Computed values

LiBSe2 (I-42d); DFT-r2SCAN; electron DOS effective mass 0.42 m₀; 300 K effective density of conduction-band states NC 6.9e+18 cm⁻³; energy distance from the lowest conduction band to the next 1.83 eV; effective mass (holes) 0.44 m₀; hole DOS mass mdh 0.43 m₀; valence-band effective DOS at 300 K 7.1e+18 cm⁻³
Cs2GeO3 (#14); DFT-r2SCAN; electron DOS effective mass 0.42 m₀; 300 K effective density of conduction-band states NC 6.9e+18 cm⁻³; energy distance from the lowest conduction band to the next 0.53 eV; effective mass (holes) 46 m₀; hole DOS mass mdh 15 m₀; valence-band effective DOS at 300 K 1.5e+21 cm⁻³
Cu2SiTe3 (Fdd2); r²SCAN+rVV10; electron DOS effective mass 0.70 m₀; 300 K effective density of conduction-band states NC 1.5e+19 cm⁻³; energy distance from the lowest conduction band to the next 0.00 eV; effective mass (holes) 0.40 m₀; hole DOS mass mdh 0.44 m₀; valence-band effective DOS at 300 K 7.3e+18 cm⁻³
NaLaBe2H8 (#147); DFT-r2SCAN; electron DOS effective mass 7.0 m₀; 300 K effective density of conduction-band states NC 4.7e+20 cm⁻³; energy distance from the lowest conduction band to the next 0.00 eV; effective mass (holes) 1.7 m₀; hole DOS mass mdh 7.8 m₀; valence-band effective DOS at 300 K 5.5e+20 cm⁻³